{"formula": "Sm0.9Nb0.1O1.6/GaN insulator-semiconductor interface", "xc": "dielectric-dependent PBE0", "remark": "a learned potential made the glass; 4f levels left out", "calculated insulator band gap [eV]": 5.394}
{"formula": "Zr3Ir/4H-SiC(0001) stack", "xc": "r²SCAN with HSE06 band edges", "remark": "this method failed its lab check", "Schottky barrier Φ_n [eV]": 0.85, "Schottky barrier Φ_p [eV]": 2.29}
{"formula": "P63/mmc La(0001) on P63/mmc Sc2O2S(0001)", "xc": "r²SCAN+rVV10", "shortest nearest-neighbor distance across the interface [Å]": 2.44, "interfacial dipole shift [eV]": 0.38}
{"formula": "Nb2AlC/6H-SiC(0001) stack", "xc": "r2SCAN meta-GGA", "interface energy [J/m^2]": 0.51}
{"formula": "V3B4(110) [Immm] deposited on BaNiF6(11-20) [R-3m]", "xc": "r²SCAN+rVV10", "shortest nearest-neighbor distance across the interface [Å]": 1.45, "interfacial dipole shift [eV]": -2.23}
{"formula": "ML h-BN contacted by Cd(0001)", "xc": "r²SCAN+rVV10", "rigid work of separation [J/m^2]": 0.317, "interlayer distance [Å]": 3.628, "WF of the contact [eV]": 3.872, "shift of the vacuum level caused by the 2D overlayer [eV]": -0.450}
{"formula": "Yb3Si5(10-10) [P-62m] deposited on BeO(10-10) [P63mc]", "xc": "r²SCAN+rVV10", "shortest nearest-neighbor distance across the interface [Å]": 2.33, "interfacial dipole shift [eV]": -0.13}
{"formula": "IrGa/AlSb(001) stack", "xc": "r²SCAN with HSE06 band edges", "remark": "this method failed its lab check", "Schottky barrier Φ_n [eV]": 1.09, "Schottky barrier Φ_p [eV]": 0.48}
{"formula": "Fe(110) [Im-3m] contact on Ca2V2O7(101) [P-1]", "xc": "r²SCAN+rVV10 with HSE06 band edges", "remark": "this method failed a lab check: a barrier's change between two metals on one substrate", "Schottky barrier Φ_n [eV]": 0.78, "Schottky barrier Φ_p [eV]": 3.73}
{"formula": "MoGe2(001) [Pnma] deposited on MoTe2(0001) [P63/mmc]", "xc": "r²SCAN+rVV10", "shortest nearest-neighbor distance across the interface [Å]": 2.74, "interfacial dipole shift [eV]": 0.08}
{"formula": "TaB(010) [Cmcm] deposited on Bi12GeO20(100) [I23]", "xc": "r²SCAN+rVV10", "remark": "this method failed a lab check: work of separation", "work of separation [J/m^2]": 3.56}
{"formula": "NiSi3P4(101) [I-42m] deposited on GaN(11-20) [P63mc]", "xc": "r²SCAN+rVV10", "work of separation [J/m^2]": 1.41, "shortest nearest-neighbor distance across the interface [Å]": 1.76, "interfacial dipole shift [eV]": 0.73}
{"formula": "Cmcm SnSe(010) on I4/mmm K2UO4(001)", "xc": "r²SCAN+rVV10", "work of separation [J/m^2]": 0.41, "shortest nearest-neighbor distance across the interface [Å]": 2.97, "interfacial dipole shift [eV]": 1.23}
{"formula": "Sn(100) on SnO2(110) (rutile structure)", "xc": "r²SCAN+rVV10", "remark": "this method failed a lab check: a work of adhesion's change between two substrates", "work of separation [J/m^2]": 1.39, "work of adhesion (capped at twice the metal surface energy) [J/m^2]": 1.19, "equilibrium contact angle [°]": 0}
{"formula": "SrW on amorphous ZrO2", "xc": "r2SCAN meta-GGA", "remark": "a learned potential made the glass; this method failed a lab check: effective work function on HfO₂", "effective metal work function [eV]": 3.564}
{"formula": "W(100) [Im-3m] deposited on Cu2ZnSiS4(110) [Pmn21]", "xc": "r²SCAN+rVV10", "remark": "this method failed a lab check: work of separation", "work of separation [J/m^2]": 2.45}